UScSi (space group P4/nmm) by r²SCAN -> formation energy per atom -0.55 eV atom⁻¹
KBe2F5 (space group P321) by r²SCAN -> formation energy per atom -3.43 eV atom⁻¹
CsMgBr3 (space group P63/mmc) by r2SCAN+rVV10 -> formation energy per atom -1.91 eV atom⁻¹
CaPd6Pb (space group P4/mmm) by r²SCAN -> formation energy per atom -0.42 eV atom⁻¹
K4ZnP2 (space group R-3m) by r²SCAN -> formation energy per atom -0.53 eV atom⁻¹
Ni2RuZnGa2 (space group P-3m1) by r²SCAN -> formation energy per atom -0.32 eV atom⁻¹
In2Re3Se6 (space group C2/c) by r²SCAN -> formation energy per atom -0.45 eV atom⁻¹
BaPd4Cd (space group Cmmm) by r²SCAN -> formation energy per atom -0.51 eV atom⁻¹
K4Ru4Zn2As5 (space group I4/mmm) by r2SCAN+rVV10 -> formation energy per atom -0.34 eV atom⁻¹
NaLiMgSe2 (space group P3m1) by HSE06 -> formation energy per atom -1.36 eV atom⁻¹
InSnAsO6 (space group P312) by r2SCAN+rVV10 -> formation energy per atom -1.69 eV atom⁻¹
CsCl-type OsSi by PBE -> formation energy per atom -0.33 eV atom⁻¹ [measured: OsSi (P213): formation enthalpy -0.338 eV/atom (298 K)]
Y2Zr3C4 (space group P-3m1) by r²SCAN -> formation energy per atom -0.78 eV atom⁻¹
CsIrSi (space group P4/nmm) by PBE -> formation energy per atom -0.40 eV atom⁻¹
HfP2S6 (space group Fdd2) by vdW-DF3-opt2 -> formation energy per atom -0.67 eV atom⁻¹
PtSeS (space group P63mc) by r2SCAN+D4 -> formation energy per atom -0.44 eV atom⁻¹
BaRu2Si2 (space group I4/mmm) by PBE -> formation energy per atom -0.61 eV atom⁻¹
Rh2PtCu (space group R3m) by r²SCAN -> formation energy per atom -0.02 eV atom⁻¹
Pr4Y5Pt6 (space group R3) by r²SCAN -> formation energy per atom -1.07 eV atom⁻¹
Zr2SiAs3 (space group Pmc21) by r²SCAN -> formation energy per atom -0.91 eV atom⁻¹
K2SiAs2 (space group Ibam) by r2SCAN+rVV10 -> formation energy per atom -0.58 eV atom⁻¹
C15 LaRh2 by r²SCAN -> formation energy per atom -0.73 eV atom⁻¹
Li2PdF4 (space group P21/c) by r2SCAN+rVV10 -> formation energy per atom -2.41 eV atom⁻¹
Ba2Sc2Cu13 (space group P3m1) by r²SCAN -> formation energy per atom -0.08 eV atom⁻¹